With DFT (r2SCAN), we obtain for CsFeHfS3 in P-1 an average partial charge on cesium by Bader partitioning of 0.82 e, an average partial charge on iron by Bader partitioning of 0.69 e, an average partial charge on hafnium by Bader partitioning of 2.14 e and an average partial charge on sulfur by Bader partitioning of -1.21 e.

Calculations on tetragonal Ni₉PrSi₂ in I4₁/amd with DFT (r2SCAN) yield an average partial charge on praseodymium by Bader partitioning of 1.62 e, an average partial charge on nickel by Bader partitioning of -0.27 e and an average partial charge on silicon by Bader partitioning of 0.41 e.

Calculations on orthorhombic BiGa₅ in Cmmm with DFT (r2SCAN) yield an average partial charge on gallium by Bader partitioning of 0.01 e and an average partial charge on bismuth by Bader partitioning of -0.06 e.

With r2SCAN+rVV10, we obtain for triclinic C₂₀H₂₂B₂N₂O₁₄ in P1̄ an average partial charge on carbon by Bader partitioning of 0.38 e, an average partial charge on hydrogen by Bader partitioning of 0.41 e, an average partial charge on boron by Bader partitioning of 2.32 e, an average partial charge on oxygen by Bader partitioning of -1.31 e and an average partial charge on nitrogen by Bader partitioning of -1.38 e.

With r2SCAN+U, we obtain for triclinic Cu₃F₈Rh in P1 an average partial charge on copper by Bader partitioning of 1.24 e, an average partial charge on rhodium by Bader partitioning of 1.65 e and an average partial charge on fluorine by Bader partitioning of -0.67 e.

With DFT (r2SCAN), we obtain for V2Mo3Ru in I41/amd an average partial charge on vanadium by Bader partitioning of 0.76 e, an average partial charge on molybdenum by Bader partitioning of -0.14 e and an average partial charge on ruthenium by Bader partitioning of -1.10 e.

Calculations on monoclinic H₂PbS₂ in Pm with DFT (r2SCAN) yield an average partial charge on lead by Bader partitioning of 1.07 e, an average partial charge on hydrogen by Bader partitioning of -0.01 e and an average partial charge on sulfur by Bader partitioning of -0.52 e.

Calculations on orthorhombic Ni₂S₂Sc₇ in Imm2 with DFT (r2SCAN) yield an average partial charge on scandium by Bader partitioning of 1.28 e, an average partial charge on nickel by Bader partitioning of -2.79 e and an average partial charge on sulfur by Bader partitioning of -1.70 e.

Calculations on hexagonal GaMg₂Ni in P6₃/mmc with DFT (r2SCAN) yield an average partial charge on magnesium by Bader partitioning of 1.48 e, an average partial charge on nickel by Bader partitioning of -2.18 e and an average partial charge on gallium by Bader partitioning of -0.77 e.

With r2SCAN+rVV10, we obtain for monoclinic Br₃KLiNa in P2₁/m an average partial charge on potassium by Bader partitioning of 0.85 e, an average partial charge on sodium by Bader partitioning of 0.87 e, an average partial charge on lithium by Bader partitioning of 0.89 e and an average partial charge on bromine by Bader partitioning of -0.87 e.

Calculations on tetragonal Al₃GaPt₄Y₂ in P4̄m2 with DFT (r2SCAN) yield an average partial charge on yttrium by Bader partitioning of 1.83 e, an average partial charge on platinum by Bader partitioning of -2.41 e, an average partial charge on gallium by Bader partitioning of 0.33 e and an average partial charge on aluminum by Bader partitioning of 1.89 e.

With DFT (r2SCAN), we obtain for cubic BiPt₄Sn₁₂ in Im3̄ an average partial charge on platinum by Bader partitioning of -1.23 e, an average partial charge on tin by Bader partitioning of 0.40 e and an average partial charge on bismuth by Bader partitioning of 0.08 e.

Calculations on CsLuMgSe3 in Cmcm with r2SCAN+rVV10 yield an average partial charge on cesium by Bader partitioning of 0.81 e, an average partial charge on lutetium by Bader partitioning of 1.92 e, an average partial charge on magnesium by Bader partitioning of 1.63 e and an average partial charge on selenium by Bader partitioning of -1.46 e.

With DFT (r2SCAN), we obtain for orthorhombic CaGe₄LaPd₂ in Amm2 an average partial charge on calcium by Bader partitioning of 1.44 e, an average partial charge on lanthanum by Bader partitioning of 1.56 e, an average partial charge on palladium by Bader partitioning of -0.85 e and an average partial charge on germanium by Bader partitioning of -0.32 e.

With r2SCAN+rVV10, we obtain for Cs3KCd2Cl8 in P-3m1 an average partial charge on cesium by Bader partitioning of 0.89 e, an average partial charge on potassium by Bader partitioning of 0.84 e, an average partial charge on cadmium by Bader partitioning of 1.16 e and an average partial charge on chlorine by Bader partitioning of -0.73 e.

With DFT (r2SCAN), we obtain for hexagonal AuLaPdSn in P6̄m2 an average partial charge on lanthanum by Bader partitioning of 1.62 e, an average partial charge on palladium by Bader partitioning of -0.75 e, an average partial charge on gold by Bader partitioning of -0.93 e and an average partial charge on tin by Bader partitioning of 0.07 e.